Computed values

* KRbCd2Ir2Cl12 in C2, No. 5: HSE06 energy of mixing from RbCdIrCl6 and KCdIrCl6 in the P312 structure 1.190 meV/atom